DFT results

Within r²SCAN, KAg2As in P4/nmm is found to have a low-frequency dielectric constant of 10.2. CuSiBO4 in I-4 was studied in r²SCAN, where its hole effective mass in the heaviest direction equals 14.15 m₀, its energy separation between the highest and second-highest valence bands at the VBM k-point equals 0.58 eV, its smallest direct gap between the first and second conduction bands near the band edge equals 3.18 eV and its smallest separation ΔE_min to the next band for near-edge hole states equals 0.42 eV. Within vdW-DF3-opt2, ZrCl in R-3m is found to have a net spin moment of 0.00 μ_B/atom. Within r²SCAN, HfO in P-62m is found to have a formation energy from the elements of -2.79 eV atom⁻¹. Within r²SCAN+U, CsNi2CoO6 in P-31m is found to have a V/N of 14.3 Å^3/atom. Within r²SCAN, ZnAl in R-3m is found to have a D_calc of 5.03 g/cc, a decomposition energy ΔEd (compound minus competing phases) of 22 meV per atom, a cohesive energy per atom of 2.51 eV atom⁻¹ and an electronic density of states at the Fermi level N(EF) of 0.28 per eV per atom. Experiment gives Zn3V2O8 (Cmce) a density of 5000 kg/m³. Zn3V2O8 in Cmce was studied in r²SCAN, where its D_calc equals 4.91 g/cc, its decomposition energy ΔEd (compound minus competing phases) equals 0 meV per atom and its cohesive energy per atom equals 4.96 eV atom⁻¹. Within isotropic Eliashberg theory in PBEsol, Hf2Nb4Ag in I4/mmm is found to have an isotropic Eliashberg Tc of 7.4 K.